First-principles data

| Crystal | Space group | Case | Theory | Remark | Result |
|---|---|---|---|---|---|
| monoclinic V2O5 (vanadium pentoxide) | C2/m, no. 12 | - | r²SCAN+U+rVV10 | - | E_exf 12.4 meV/Å^2; exfoliation energy without dispersion correction 0.80 meV/Å^2 |
| tetragonal GaKPo2 | I4/mcm, no. 140 | - | r²SCAN | - | net spin moment 0.00 Bohr magnetons per atom |
| monoclinic WTa35N18(201) surface | Cm, no. 8 | - | PBEsol | - | E_surf 3.10 J/m^2 |
| ScCo2B2 | I4/mmm | (001) surface | r²SCAN | - | Ead (intact CH4, r2SCAN) -0.25 eV |
| cubic FeV3 | Fm-3m, no. 225 | - | r²SCAN | - | atomic volume 12.6 A^3/atom |
| monoclinic Hg2Ag2SiSe3S2 | P21, no. 4 | - | r²SCAN | - | net spin moment 0.00 Bohr magnetons per atom |
| monoclinic Hf6Sc13CsS32 | P2/m, no. 10 | - | r²SCAN+rVV10 | - | shear elastic modulus 15 GPa; elastic modulus (E) 38 GPa |
| orthorhombic LaI2Cl(043) surface | Cmcm, no. 63 | - | r²SCAN+rVV10 | perhaps lowered by a distortion | E_surf 0.15 J/m^2 |